Calculated properties

Mn4Pt2ZnCu [C222] was studied in r2SCAN meta-GGA, where its crystallographic density D_x equals 10.93 g cm⁻³, its mean nearest-neighbour distance equals 2.665 angstrom, its unit-cell parameter a equals 5.351 angstrom, its cell parameter along the b axis equals 7.833 angstrom, its unit-cell edge length c equals 5.355 angstrom and its mean distance d_avg of the 12 nearest atoms from the Zn site equals 2.711 angstrom.
Within r2SCAN meta-GGA, the Y-Pd-Bi compound YPd2Bi [Pm-3m] is found to have a formation energy of -0.7 eV per atom.